Formula & Space group & System & Method & Remark & Formation energy [eV] \\
\hline
Sn2Se3 & R-3m & neutral Sn interstitial, 35-atom cell, Sn-rich & HSE06+D3(BJ) & doubtful: it includes the strain energy of another functional's geometry & 0.56 \\
In$_3$AlP$_3$As & Cm, No. 8 & neutral F$_{i}$ defect, vs. pure elements, 32 atoms/cell & optPBE-vdW & doubtful: it includes the strain energy of another functional's geometry & -2.46 \\
Ba$_6$Bi$_3$O$_2$ & I4/mmm, No. 139 & neutral O$_{i}$ defect, vs. pure elements, 33 atoms/cell & BEEF-vdW & doubtful: it includes the strain energy of another functional's geometry & -2.32 \\
Y$_4$ScSe$_7$ & Cm, No. 8 & neutral V$_{Se}$ defect (site 4 of 7), vs. pure elements, 36 atoms/cell & SOGGA & doubtful: it includes the strain energy of another functional's geometry & 4.12 \\
Mo$_9$Pt$_2$Ag & P2/m, No. 10 & neutral Ag$_{Pt}$ defect, vs. pure elements, 24 atoms/cell & MS-B86bl & doubtful: it includes the strain energy of another functional's geometry & 2.07 \\
Tl$_2$BiAsTe$_4$ & P2/m, No. 10 & neutral V$_{Tl}$ defect (site 1 of 2), vs. pure elements, 32 atoms/cell & r2SCAN+rVV10 & doubtful: the cell's symmetry or starting geometry may have kept it from a lower structure & 0.99 \\
CrRuFeGe & R3m, No. 160 & neutral Fe$_{Cr}$ defect, vs. pure elements, 32 atoms/cell & MACE-MPA-0+D3(BJ) (machine-learned potential) & - & -0.20 \\
Ti$_3$VN$_4$ & Cmmm, No. 65 & neutral vanadium-on-Ti antisite (site 1 of 2), vs. pure elements, 32 atoms/cell & r²SCAN & - & 1.61 \\
B$_3$NPAs & Cm, No. 8 & neutral B$_{As}$ defect, vs. pure elements, 24 atoms/cell & WC & doubtful: it includes the strain energy of another functional's geometry & 0.13 \\
TiMnO4 & Cccm & neutral Ti-on-Mn antisite, 36-atom cell, from the pure elements & HSE & doubtful: it includes the strain energy of another functional's geometry & -4.52 \\
Zr3Cr2N5 & C2/m & neutral Cr vacancy, 30-atom cell, from the pure elements & SOGGA & doubtful: it includes the strain energy of another functional's geometry & 0.65 \\
Ga$_7$PAs$_6$ & R3m, No. 160 & neutral V$_{Ga}$ defect (site 7 of 7), vs. pure elements, 42 atoms/cell & GGA-PBEsol & doubtful & 3.05 \\
Sc$_2$IrBiO$_8$ & Cmmm, No. 65 & neutral Bi$_{Sc}$ defect, vs. pure elements, 24 atoms/cell & HSE & not the ground state; doubtful: it includes the strain energy of another functional's geometry & 7.46 \\
Sr$_3$Nb$_2$O$_7$ & I4/mmm, No. 139 & neutral V$_{Nb}$ defect, vs. pure elements, 24 atoms/cell & HSE & doubtful: it includes the strain energy of another functional's geometry & 5.74 \\
CdZn7S7Se & P3m1 & neutral S vacancy (site 4 of 7), 48-atom cell, from the pure elements & MACE-MPA-0 (machine-learned potential) & - & 4.04 \\
TaPt & P4/nmm, No. 129 & neutral Pt$_{Ta}$ defect, 32-atom simulation cell, Pt-rich chemical potentials & r²SCAN & - & 0.16 \\
NaSrVF$_6$ & P312, No. 149 & neutral F$_{i}$ defect, vs. pure elements, 27 atoms/cell & r²SCAN & - & -2.28 \\
MgCd5S2Te4 & P1 & neutral H interstitial, 24-atom cell, from the pure elements & r²SCAN & - & 1.81 \\
KPO$_2$F$_2$ & Pnma, No. 62 & neutral O$_{i}$ defect, vs. pure elements, 24 atoms/cell & HSE & - & 2.00 \\
Sr$_3$Ga$_3$Al$_2$ & P2$_1$/m, No. 11 & neutral V$_{Sr}$ defect (15-fold site), vs. pure elements, 32 atoms/cell & PET-OMAD-S (machine-learned potential) & - & 1.97 \\
LiLuPdGe & F-43m, No. 216 & neutral Li$_{Ge}$ defect, vs. pure elements, 32 atoms/cell & HSE & doubtful: it includes the strain energy of another functional's geometry & 2.59 \\
Hf2ZrAgN & P4/mmm & neutral B interstitial, 30-atom cell, from the pure elements & vdW-DF2 & doubtful: it includes the strain energy of another functional's geometry & 0.34 \\
Mg3La4 & P2/m & neutral La vacancy (14-fold site), 28-atom cell, Mg-rich & SCAN+rVV10 & doubtful: it includes the strain energy of another functional's geometry & 0.87 \\
Ru$_5$Rh & P-6m2, No. 187 & neutral N$_{i}$ defect, 54-atom simulation cell, Rh-rich chemical potentials & N12 & doubtful: it includes the strain energy of another functional's geometry & 1.98 \\